Computed values

Calculations on AcLaTl2Te4 in P2/m with MGGAC yield a calculated band gap of 1.51 eV.

Calculations on TiNbRu2 in P4/mmm with DFT-r2SCAN yield a lattice constant a of 3.075 Å, a lattice constant c of 12.75 Å, a density of 9.445 g/cm³, a mean distance to the nearest neighbour of 2.683 Å and a shortest distance between two atoms of 2.647 Å.